crystal	space group	case	theory	remark	result
Al$_3$CSc$_3$	Fd-3m, no. 227	-	DFT (r2SCAN)	-	density of states at the Fermi energy 0.61 per eV per atom
BrCl$_5$Pb$_3$	C2/m, no. 12	-	r2SCAN+rVV10	-	calculated direct gap E$_g$,dir with spin-orbit coupling included 2.73 eV
Cu$_2$Y$_2$Zn	Immm, no. 71	-	DFT (r2SCAN)	metallic, and in good metals electrons carry most of the heat	electronic thermal conductivity κ$_e$ at 300 K estimated using the Wiedemann-Franz law 15 W m-1 K-1; B/G 3.11; longitudinal sound velocity v$_L$ 4.24 km/s; shear sound velocity 2.01 km/s; average acoustic velocity 2.26 km/s; θ$_{Debye}$ 250 K; κ$_{min}$ 0.63 W m-1 K-1
C$_2$K$_2$MnO$_6$	R-3m, no. 166	-	r2SCAN+U shifted to the HSE06 gap	-	direct optical absorption onset E$_{onset}$ at 1 μm⁻¹ 5.97 eV; calculated onset–gap separation (E$_{onset}$ − E$_{gap}$) 0.65 eV; direct optical absorption onset E$_{onset}$ at 10 μm⁻¹ 6.26 eV; α at 589 nm (direct transitions only) 0.00 per μm; ideal PCE at 0.5 μm absorber thickness (direct transitions only) 0.0 %
Sr3CoFe2O9	C2/m	-	r2SCAN+U	-	closest Co–O contact distance 1.80 Å; closest Fe–O contact distance 1.86 Å; closest Sr–O contact distance 2.67 Å
Ga$_2$Pd$_2$ScSn	P-3m1, no. 164	Mössbauer signal from 119Sn nuclei	DFT (r2SCAN)	-	tin isomer shift referenced to SnO$_2$ or CaSnO$_3$ 1.97 mm/s; Sn quadrupole splitting 0.93 mm/s; EFG V$_{zz}$ (Sn) -11.2 ×10²¹ V/m²; tin electric field gradient (EFG) asymmetry parameter 0.00
Co$_2$CuTi	Fm-3m, no. 225	-	DFT (r2SCAN)	-	reflectance at 450 nm 54 %; reflectance at 550 nm 52 %; reflectance at 633 nm 50 %; reflectance at 650 nm 50 %
AlCaGa$_2$Zn	I-4m2, no. 119	-	DFT (r2SCAN)	-	number of electrons in occupied 3d states per Zn atom 9.9; barycentre of the filled part of the Zn 3d band referenced to the Fermi energy -7.78 eV; number of electrons in occupied 4s states per Ga atom 1.2; barycentre of the filled part of the Ga 4s band referenced to the Fermi energy -7.12 eV; number of electrons in occupied 4p states per Ga atom 2.9; barycentre of the filled part of the Ga 4p band referenced to the Fermi energy -3.00 eV
InN	F-43m	-	DFT (r2SCAN)	-	number of electrons in occupied 5s states per In atom 0.8; barycentre of the filled part of the In 5s band referenced to the Fermi energy -5.61 eV; number of electrons in occupied 5p states per In atom 1.0; barycentre of the filled part of the In 5p band referenced to the Fermi energy -3.32 eV; number of electrons in occupied 2p states per N atom 4.2; barycentre of the filled part of the N 2p band referenced to the Fermi energy -2.31 eV
Au$_2$GdO$_4$	C2/c, no. 15	-	DFT (r2SCAN)	-	electron effective mass in a direction tilted 10 degrees from the perpendicular to the ab plane 3.0 mₑ; electron m* at 10° relative to the a axis 4.3 mₑ; electron mass parallel to the b-axis 5.8 mₑ
CuNi$_3$Se$_8$	C2/m, no. 12	-	DFT (r2SCAN)	-	interband ε$_2$ at 3 eV 9.1; interband ε$_2$ at 5 eV 3.7
Mg$_2$Se$_4$Sn	Pnma, no. 62	-	r2SCAN+rVV10	-	electron m* (∥ c) 0.36 mₑ; electron mass parallel to the b-axis 0.46 mₑ; electron effective mass along a 1.1 mₑ